Ni₂PtCl₆ (P-3m1, no. 164) was studied in r2SCAN (remark: the magnetic order is undecided), where its net magnetic moment equals 0.00 μB/atom.

HfTaAl<sub>3</sub>C<sub>4</sub> (P-6m2) was studied in PBE, where its volume equals 11.6 Å³/atom.

NaFePdF6 (R3) was studied in r²SCAN+U, where its net magnetic moment equals 0.00 μB/atom.

Within PBE, SrCu<sub>4</sub>Sn<sub>2</sub> (I4/mcm) is found to have a net magnetic moment of 0.00 μB/atom.

Within r²SCAN+rVV10, Rb<sub>3</sub>CuS<sub>2</sub> (R-3c) is found to have a net magnetic moment of 0.00 μB/atom.

Within r²SCAN+U, Co3Fe6Ga3O16 (R3m) is found to have a volume of 10.7 Å³/atom.

Within r2SCAN, Ba<sub>3</sub>ZnMn<sub>2</sub>O<sub>6</sub> (C2) is found to have a formation energy of -2.36 eV/atom.

Within HSE06+D3, Cs<sub>5</sub>(O<sub>2</sub>)F<sub>5</sub> (C2/m) is found to have a net magnetic moment of 0.17 μB/atom.

Cu2TlSb2 (I4/mmm) was studied in r2SCAN, where its formation energy equals 0.05 eV/atom.

Within r2SCAN, MoCrB<sub>4</sub> (P6<sub>3</sub>mc) is found to have a largest atomic moment of 0.38 μB, a magnetisation of 0.00 T, a size of the spin polarisation at Fermi level of 0.0 % and a lead of parallel spins over the best other order of -3 meV per magnetic atom.

Zr<sub>7</sub>As<sub>3</sub> (P6<sub>3</sub>mc) (spin-unpolarized) was studied in PBE, where its formation energy equals -0.79 eV/atom.

Within r2SCAN, Zr5OsSb3 (P63/mcm) is found to have a ratio of the density of states at the Fermi level to its mean on the fuller side of 1.19 and a mean density of states on the fuller side of 0.68 per eV per atom.

InPaF<sub>6</sub> (R-3) was studied in HSE06, where its calculated band gap equals 3.44 eV.

CsHoS2 (I4/mcm) was studied in r²SCAN+rVV10, where its formation energy equals -1.91 eV/atom.

Within r²SCAN+rVV10 fit to orders, Monte Carlo, Mn<sub>2</sub>TlAsTe (I4mm) (transition: Néel) is found to have a Néel temperature by the fit to orders of 458 K.

LuAgSe2 (P-3m1) was studied in r2SCAN, where its density equals 7.87 g/cm³, its energy above competing phases equals 10 meV/atom and its cohesive energy equals 4.41 eV/atom. Experiment gives LuAgSe2 (orthorhombic, AgErSe2 type, P212121) a density of 7.64 g/cm³ (X-ray density).

Within r²SCAN+U, CdZn<sub>2</sub>V<sub>6</sub>O<sub>12</sub> (I4<sub>1</sub>/a) is found to have a volume of 11.0 Å³/atom.

Within r2SCAN, Ti<sub>2</sub>Co (I4/mcm) is found to have a density of 5.82 g/cm³, a cohesive energy of 4.87 eV/atom and a states at Fermi level of 1.137 per eV per atom.

Ni<sub>2</sub>ZrAl (Fm-3m) was studied in r2SCAN, where its volume equals 14.1 Å³/atom.

3R-silver ferrite was studied in r²SCAN+U, where its lead of parallel spins with both orders on one structure equals -11.5 meV per magnetic atom, its change of the lead of parallel spins for each 1% more volume equals 0.13 meV per magnetic atom, its size of the moments with parallel spins over that in the opposed order equals 1.01 and its excess volume of parallel spins over the opposed order equals 0.03 %.

Within r2SCAN, Mn<sub>2</sub>Pd<sub>4</sub>AlSb (P4/mmm) is found to have a density of 9.12 g/cm³, an energy above competing phases of 39 meV/atom, a cohesive energy of 4.21 eV/atom and a states at Fermi level of 0.34 per eV per atom.

Within PBE, ordered BiBr<sub>0.5</sub>Cl<sub>2.5</sub> (Cm) is found to have a net magnetic moment of 0.00 μB/atom.

Within r2SCAN, CoF3 (R-3c) is found to have a density of 4.00 g/cm³, an energy above competing phases of -138 meV/atom and a cohesive energy of 4.00 eV/atom. Measurements on CoF3 (R-3c) find a density of 3.88 g/cm³ (hexagonal) and a cohesive energy of 3.77 eV per atom (heats of formation).

KZnHfF7 (Cmcm) was studied in PBE, where its volume equals 14.7 Å³/atom.

Within r2SCAN, CaNi<sub>3</sub>Pt<sub>2</sub> (P6/mmm) is found to have a largest atomic moment of 0.76 μB, a magnetisation of 0.30 T, a size of the spin polarisation at Fermi level of 58 % and a lead of parallel spins over the best other order of 18.5 meV per magnetic atom.

LiBaYSe3 (P21/m) was studied in DD-RSH-CAM with spin-orbit coupling, where its calculated excess of the least direct gap over the band gap by DD-RSH-CAM equals 0.00 eV.

Within r²SCAN+rVV10, RbLuS<sub>2</sub> (P-3m1) is found to have a net magnetic moment of 0.00 μB/atom.

TiVF<sub>6</sub> (R-3) was studied in r²SCAN+U, where its largest atomic moment equals 2.11 μB, its magnetisation equals 0.32 T and its lead of parallel spins over the best other order equals 8 meV per magnetic atom.

SrCd<sub>2</sub>As<sub>2</sub> (P-3m1) was studied in r²SCAN+rVV10, where its density equals 6.03 g/cm³, its energy above competing phases equals -93 meV/atom and its cohesive energy equals 2.93 eV/atom.

Within rev-vdW-DF2, sodium bismuth sulfide (NaBiS<sub>2</sub>) (C2/c) is found to have a volume of 23.6 Å³/atom.

Within r2SCAN, Ti<sub>2</sub>Ni<sub>2</sub>InSb (P-4m2) is found to have a net magnetic moment of 0.00 μB/atom.

HfAs2 (Pnma) was studied in r2SCAN, where its density equals 9.67 g/cm³, its energy above competing phases equals -29 meV/atom, its cohesive energy equals 4.88 eV/atom and its states at Fermi level equals 0.09 per eV per atom.